Simulation summary

| Formula | Symmetry | Case | Theory | Remark | Result |
|---|---|---|---|---|---|
| purple plague (gold dialuminide) | - | constrained to the AuGa₂ lattice | PBEsol | - | electronic density of states near the Fermi level (within about 0.2 eV) 0.308 states/eV per atom; mean magnitude of the group velocity on the Fermi surface 10.96 10⁵ m/s; G_H 40.03 GPa; isotropic Young's modulus in the Voigt–Reuss–Hill (VRH) scheme 105.2 GPa; C11 131.2 GPa; C12 75.23 GPa |
| Hg2SSe | R-3m | on the lattice of Pb2SSe | PBE | - | electronic density of states near the Fermi level (within about 0.2 eV) 0.634 states/eV per atom; mean magnitude of the group velocity on the Fermi surface 3.786 10⁵ m/s |
| Ta | Im-3m | - | rSCAN | - | electronic density of states near the Fermi level (within about 0.2 eV) 1.274 states/eV per atom; mean magnitude of the group velocity on the Fermi surface 6.174 10⁵ m/s |
| FeCo9 | P-6m2 | - | PBEsol | - | electronic density of states near the Fermi level (within about 0.2 eV) 0.946 states/eV per atom; DOS spin polarization near E_F -58.88 %; highest spin moment of any atom 2.321 μB |
| PbHgSe₂ | R-3m | at 1 GPa | r²SCAN | - | electronic density of states near the Fermi level (within about 0.2 eV) 0.138 states/eV per atom |
| WNbS₃Se | - | 2D sheet | PBE | - | electronic density of states near the Fermi level (within about 0.2 eV) 0.518 states/eV per atom |
| NaSrNbBiO₆ | F-43m | - | LDA | - | electronic density of states near the Fermi level (within about 0.2 eV) 0.175 states/eV per atom |
| rutile-type rhodium(IV) oxide | - | under uniaxial strain of +2.25% in the [110] direction | LDA | - | electronic density of states near the Fermi level (within about 0.2 eV) 0.591 states/eV per atom; strain energy 7.193 meV per atom; uniaxial normal stress (compression negative) 9.745 GPa |
| Ge₂InSbTe₅ | P3m1 | under uniaxial strain of +3% in the [1-100] direction, other dimensions fixed | rVV10 | doubtful | electronic density of states near the Fermi level (within about 0.2 eV) 0.316 states/eV per atom |
| CdNiPCl | I-4m2 | on the lattice of MgNiPCl | PBE | - | electronic density of states near the Fermi level (within about 0.2 eV) 0.632 states/eV per atom |
| orthorhombic NiGe | Pnma | -3% biaxial strain in the (010) plane, other dimensions held | PBE | - | electronic density of states near the Fermi level (within about 0.2 eV) 0.281 states/eV per atom; mean in-plane normal stress in the tension-positive convention -9.945 GPa |
| ZrTi₃N₄ | Pm-3m | - | LDA | - | electronic density of states near the Fermi level (within about 0.2 eV) 0.421 states/eV per atom |
| MoN (molybdenum mononitride) | P6₃/mmc | [11-20], [1-100] shear strain component = +1.5% | PBE | - | electronic density of states near the Fermi level (within about 0.2 eV) 0.395 states/eV per atom; strain energy 1.503 meV per atom; tangential stress 3.067 GPa |
| WTaSe₂Te₂ | P-6m2 | - | rev-vdW-DF2 | - | electronic density of states near the Fermi level (within about 0.2 eV) 0.547 states/eV per atom |
| MnFeSSe | - | sheet, +2.4% uniaxial strain in its plane, at right angles to a shortest lattice vector, other dimensions held | LDA | doubtful | electronic density of states near the Fermi level (within about 0.2 eV) 0.693 states/eV per atom; DOS spin polarization near E_F -21.87 %; highest spin moment of any atom 2.243 μB |
| In₅N₂Sb₃ | I-4m2 | +0.8% (001) biaxial strain | PBE | - | electronic density of states near the Fermi level (within about 0.2 eV) 0.360 states/eV per atom; strain energy 0.374 meV per atom; mean in-plane normal stress in the tension-positive convention 0.327 GPa |
| La₂NiZnSb₄ | P-4m2 | -2.4% (110) biaxial strain | revTPSS | - | electronic density of states near the Fermi level (within about 0.2 eV) 0.303 states/eV per atom |
| delafossite CuScO2 | R-3m | at 6 GPa | PBEsol | - | electronic density of states near the Fermi level (within about 0.2 eV) 1.023 states/eV per atom |
| Al₂PSb | P4/mmm | - | WC | - | electronic density of states near the Fermi level (within about 0.2 eV) 0.512 states/eV per atom; mean magnitude of the group velocity on the Fermi surface 5.957 10⁵ m/s |
| GeSnC2 | R3m | +2.4% uniaxial strain along [0001], other dimensions held | PBE | - | electronic density of states near the Fermi level (within about 0.2 eV) 0.102 states/eV per atom; strain energy 7.247 meV per atom; uniaxial normal stress (compression negative) 6.199 GPa |
| La₃Ag₃Si₂Ge | P-6 | -1% (0001) biaxial strain | PBE | doubtful | electronic density of states near the Fermi level (within about 0.2 eV) 0.180 states/eV per atom |
| TiMo | C2/m | - | LAK | - | electronic density of states near the Fermi level (within about 0.2 eV) 1.006 states/eV per atom; mean magnitude of the group velocity on the Fermi surface 3.590 10⁵ m/s |
| alpha-moly disilicide | - | under uniaxial strain of +1.6% in the [110] direction, other dimensions fixed | PBE | - | electronic density of states near the Fermi level (within about 0.2 eV) 0.085 states/eV per atom; strain energy 4.474 meV per atom; uniaxial normal stress (compression negative) 6.638 GPa |
| Ti₄HfCN₄ | R3m | under uniaxial strain of +2% in the [11-20] direction | vdW-DF | - | electronic density of states near the Fermi level (within about 0.2 eV) 0.399 states/eV per atom |